First-principles data

[HSE06 hybrid DFT] In₅Ga₂PSb₆ (space group R3m), Sn incorporated on the In sublattice (site 4 of 5), 20% Sn substitution (remark: doubtful: the moment doesn't fit the electron count, so bands are partly filled on this k-mesh): calculated gap between filled and empty levels = 0.000 eV, net spin moment of the cell = 0.778 μB, largest spin moment on one atom = 0.188 μB
[HSE06 hybrid DFT] Cu2ZnSiS2Se2 (space group C2), Ni substituting for Cu, 1 in 8: calculated gap between filled and empty levels = 1.790 eV, net spin moment of the cell = 1 μB, largest spin moment on one atom = 0.905 μB
[vdW-DF2] Cd₂Hg₂Se₃Te (space group P3m1), Sb incorporated on the Se sublattice (next to 1 Cd and 3 Hg), 1/12 substitution: calculated gap between filled and empty levels = 0.000 eV
[HSE06+D3(BJ)] trigonal Se (space group P3121), Al substituting for Se, 11.1% Al: calculated gap between filled and empty levels = 0.000 eV
[DFT (PBEsol)] SnSiGe2 (space group P1), neutral Ge vacancy (site 3 of 8), 32-atom cell: calculated gap between filled and empty levels = 0.000 eV
[HSE06 hybrid DFT] CsRbAgSb (space group P2₁/m), neutral interstitial Ag, 32-atom supercell: calculated gap between filled and empty levels = 0.000 eV
[DFT-LDA] Cs₃RbCd₂Pb₂ (space group Pm), Bi incorporated on the Pb sublattice (8-fold site), 1/8 substitution: calculated gap between filled and empty levels = 0.000 eV
[DSH] Cs2NaAsBr6 (space group Fm-3m), neutral Br interstitial, 30-atom cell: calculated gap between filled and empty levels = 2.958 eV, net spin moment of the cell = 1 μB, largest spin moment on one atom = 0.516 μB
[RS-DDH] AgGeAsO₅ (space group C2/c), neutral vacant As site, 32-atom supercell: calculated gap between filled and empty levels = 1.961 eV, net spin moment of the cell = 3 μB, largest spin moment on one atom = 0.541 μB
[r2SCAN+SOC] Si₂GeSn (space group R3m): calculated gap between filled and empty levels = 0.042 eV
[HSE06 hybrid DFT] Ge₅Si₇ (space group Pm), neutral vacant Ge site (site 2 of 5), 24-atom supercell: calculated gap between filled and empty levels = 0.000 eV
[BEEF-vdW] In5Ga3P4As4 (space group R3m): calculated gap between filled and empty levels = 0.000 eV
[DD-RSH-CAM] MgCdZnS₃ (space group Cm), neutral vacant Cd site, 36-atom supercell (remark: doubtful: the k-mesh, or the interpolation on it, may be too coarse): calculated gap between filled and empty levels = 0.590 eV
[sX-LDA] alpha-K₃NiO₂, neutral H interstitial defect, 24-atom supercell: calculated gap between filled and empty levels = 1.297 eV, net spin moment of the cell = 5 μB, largest spin moment on one atom = 1.684 μB
[DFT-LDA] In6GaNAs6 (space group Cm), neutral In-on-As antisite (site 3 of 6), 42-atom cell: calculated gap between filled and empty levels = 0.000 eV
[HISS] Cs₄Fe₂O₅ (space group C2/c), Mg incorporated on the Fe sublattice, 1/8 substitution (remark: not the ground state): calculated gap between filled and empty levels = 2.164 eV, net spin moment of the cell = 34 μB, largest spin moment on one atom = 3.933 μB
[BEEF-vdW] In₄N₃P (space group Pm), S incorporated on the N sublattice (site 2 of 3), 1/12 substitution: calculated gap between filled and empty levels = 0.000 eV
[HISS] AgAlTe2 (space group I-42d), Hg substituting for Ag, 1 in 8: calculated gap between filled and empty levels = 0.000 eV
[r2SCAN0] Ti₂Pt₂InBi (space group Fdd2), Ir incorporated on the Pt sublattice, 1/8 substitution: calculated gap between filled and empty levels = 0.000 eV
[EV93] B1 cadmium selenide, Te incorporated on the Se sublattice, 1/27 substitution: calculated gap between filled and empty levels = 0.000 eV
[r2SCAN meta-GGA] scheelite-type YVO4 (space group I41/a), Pd substituting for V, 1 in 8: calculated gap between filled and empty levels = 0.302 eV
[DFT (PBEsol)] La2ScFeO6 (space group P-1) (remark: not the ground state): calculated gap between filled and empty levels = 0.217 eV
[r2SCAN meta-GGA] In₅GaP₄As₂ (space group P3m1), neutral interstitial As, 36-atom supercell: calculated gap between filled and empty levels = 0.000 eV
[GFN1-xTB (tight binding)] TiSSe, N incorporated on the S sublattice in a sheet, 1/12 substitution: calculated gap between filled and empty levels = 0.000 eV